DFT results

interfacial H in the Ir(111)/Si₃N₄(0001) coincidence interface (beta polymorph of Si₃N₄), 1 solute per 1.60 nm², 25:3 surface unit cell match, twist angle 30°, Si₃N₄ strain 3.2% and 3.2% by PBEsol (remark: not checked against measurements; an idealized interface, with no sites tried inside the Si3N4) → solute trapping energy at the most stable trap site relative to an interstitial site in bulk Ir, negative if trapped -1.89 eV